## Sr2CaInN (space group No. 123), Sr-site Ba (BaSr), 1 in 12
HSE06 results
average DOS within approximately ±0.4 eV of the Fermi level: 0.639 states/eV per atom

## HfTa2Nb5N8 (space group No. 1), neutral N vacancy (VN) (site 1 of 8), 32-atom cell, from the pure elements
GAM results
remark: doubtful: it includes the strain energy of another functional's geometry
energy of formation: 1.27 eV

## Rh5Cu (space group C2/m), (010) surface, 3.8 Å film
WC results
average DOS within approximately ±0.2 eV of the Fermi level: 2.119 states/eV per atom

## KInTe2 (space group No. 140), neutral K vacancy (VK), 32-atom cell
mBEEF results
remark: doubtful
net spin magnetization integrated over the cell: 0.924 μ_B

## SrPdF6 (space group No. 148), neutral F vacancy (VF), 32-atom cell
r2SCAN results
average outward relaxation of the first-neighbor shell around the defect: -0.361 Å
largest displacement of a host atom: 0.838 Å

## TaIrRhZn (space group No. 119), neutral Ta vacancy (VTa), 32-atom cell, from the pure elements
BEEF-vdW results
remark: doubtful: it includes the strain energy of another functional's geometry
energy of formation: 3.09 eV

## Sc2TiO5 (space group No. 63)
PBEsol results
hole effective mass (harmonic mean over directions): 1.372 m_0

## Pd3In7 (space group No. 229), In-site Hf (HfIn) (7-fold site), 1 in 28
r2SCAN results
ΔE_sub: 0.58 eV

## Ba5Sr3Ca2Zn2 (space group No. 44)
LDA results
average DOS within approximately ±0.4 eV of the Fermi level: 1.174 states/eV per atom
ΔH_mix relative to Ba4CaZn (P4/mmm) and Sr4CaZn (P4/mmm): 0.189 meV/atom

## Zr2Co2Sn (space group No. 65), (110) facet, 3.7 Å film
HSE06 results
computed band gap Eg: 0.00 eV

## Sn3S3Se2Te (space group No. 8)
HSE06+D3 results
cell volume per atom: 26.1 A^3/atom

## cubic pyrochlore Ca2Ta2O7, Ca-site Gd (GdCa), 1 in 8
DSH results
net spin magnetization integrated over the cell: 6 μ_B
maximum local spin moment: 6.970 μ_B

## Pb7Se5Te2 (space group No. 12), Pb-site Ga (GaPb) (site 1 of 4), 1 in 21
PBEsol results
ΔE_sub: 0.99 eV

## HfZrZn4 (space group No. 216), neutral Zn vacancy (VZn), 24-atom cell, from the pure elements
r2SCAN results
energy of formation: 1.93 eV

## CaIn2TiO6 (space group R3), neutral Ti-on-In antisite (site 1 of 2), 40-atom cell
PBEsol results
remark: doubtful: the moment doesn't fit the electron count, so bands are partly filled on this k-mesh
computed largest spacing between adjacent energy levels near the Fermi level: 2.755 eV
computed energy gap between occupied and unoccupied states: 0.000 eV

## RuPtAl2 (space group No. 123), neutral Pt antisite on the Al site (PtAl), 32-atom cell, from the pure elements
PET-MAD-S 1.6 (machine-learned potential) results
energy of formation: 2.50 eV

## NiAu5, (100)-oriented film, about 13 Å thick ({100} on the underlying tetragonal axes), with Ag for the outermost Au
HSEsol+SOC results
remark: doubtful
work function Φ: 4.43 eV

## MgCoGa2, (010) film, about 7 Å thick (on the ordered crystal's own axes), with Sn for the outermost Ga
LDA results
computed band gap Eg: 0.00 eV

## TiNbSe (space group P4/nmm)
vdW-DF3-opt2 results
average DOS within approximately ±0.4 eV of the Fermi level: 0.649 states/eV per atom

## Ta2MoVS8 (space group No. 25), S-site Cl (Cl_{S}) (next to 2 Ta and 1 V), 6.25% Cl
HSE12s results
maximum local spin moment: 1.640 μ_B

## antiferrodistortive SrTiO3, Sr-site W (WSr), 1 in 8
r2SCAN results
cell length a: 5.500 Å
unit cell dimension c: 7.794 Å
⟨dNN⟩ (dopant site, 12-fold coordination): 2.677 Å
ΔV/V (per-atom volumes): -1.086 %

## CuIn2Se3Cl (space group No. 1), In-site Hg (HgIn) (site 1 of 2), 1 in 10
HSE06 results
computed largest spacing between adjacent energy levels near the Fermi level: 1.464 eV
computed energy gap between occupied and unoccupied states: 0.000 eV

## Ti6CoCu (space group No. 139)
EAM (force field) results
lowest Γ-point phonon frequency excluding acoustic modes (imaginary reported as negative): 103.3 cm-1

## Ta2Nb4CN5 (space group No. 12), (100) facet, 11.3 Å film
r2SCAN results
average DOS within approximately ±0.2 eV of the Fermi level: 0.287 states/eV per atom

## Na3Ba3AsSb2 (space group P-62m)
r2SCAN results
formation enthalpy: -1.06 eV atom⁻¹

## perovskite Ti3AlC, Ti-site vanadium, 1 in 24
OFR2 results
remark: doubtful: it includes the strain energy of another functional's geometry
ΔE_sub: 0.74 eV

## Pb2STe (space group R3m), (11-20) surface, 8.5 Å film
MACE-MPA-0 (machine-learned potential) results
specific surface energy: 0.21 J/m²

## Ti6CuZn (space group No. 123)
r2SCAN results
cell length a: 3.976 Å
unit cell dimension c: 7.973 Å

## BaGa2Se4 (space group No. 66)
LDA results
computed band gap Eg: 1.74 eV

## Cs2AlF5 (space group No. 123)
RPA@r²SCAN results
formation enthalpy: -3.49 eV atom⁻¹

## SrZn2Sn2 (space group No. 11), (100) facet, 14.0 Å film
HSEsol results
work function Φ: 3.73 eV

## Fe11Si5 (space group Pm-3m), Ru substituting for Si (site 3 of 3), 1 in 10
PBEsol+DMFT results
largest long-lived d-shell local moment in the paramagnetic state: 2.269 μ_B
largest equal-time local magnetic moment of any d shell: 2.572 μ_B